## P42/nmc tetragonal ZrO2, Sc on 12.5% of cation sites, compensating O vacancies on 3.12% of O sites, in-plane lattice fixed to the polar phase's (001) plane at +2% biaxial strain, most stable orientation of this phase, one Zr28Sc4O62 special quasirandom structure
LDA results
remark: not checked against measurements; the tetragonal cell is distorted, and is tetragonal only on average
mean electronic dielectric constant: 5.14

## polar orthorhombic (Pca21) HfO2 with S on 1.56% of the anion sites, stress-free, Hf32O63S cell
r²SCAN results
remark: not checked against measurements
mean electronic dielectric constant: 4.80

## polar Pca2₁ ZrO2 with cation-site fractions of 6.25% Sr and 6.25% W, zero external stress, random alloy modelled by one Zr28Sr2W2O64 SQS
GGA-PBEsol results
remark: not checked against measurements
mean electronic dielectric constant: 5.57

## lanthanum–yttrium co-doped tetragonal HfO2 (P42/nmc), on 3.12% and 3.12% of cation sites respectively, with 1.56% of O sites vacant as compensation, zero external stress, random alloy modelled by one Hf30LaYO63 SQS
LDA results
remark: not checked against measurements; the tetragonal cell is distorted, and is tetragonal only on average
mean electronic dielectric constant: 5.14